| Formula | Case | Method | Remark | Result |
|---|---|---|---|---|
| Si0.5Ge0.5(100) surface in which each Si–Ge dimer has OH on Si and H on Ge, with the OH alternating between the two sides of the row | MoCl5 adsorbed, 1.22 nm² cell | r2SCAN+rVV10 | one random arrangement of the alloy | minimum Mo(molecule)–H(surface) distance 1.96 Å; minimum Cl(molecule)–H(surface) distance 2.18 Å; percentage elongation of the most stretched Mo-Cl bond of the adsorbate 5 % |
| beta-Si3N4 (0001) with 6.0 OH and 6.0 NH groups per nm² | bis(ethylbenzene)molybdenum adsorbed, 1.50 nm² cell | r2SCAN+rVV10 | the slab has a lower form | minimum Mo(molecule)–H(surface) distance 2.63 Å; Q_Bader(adsorbate) 0.09 e |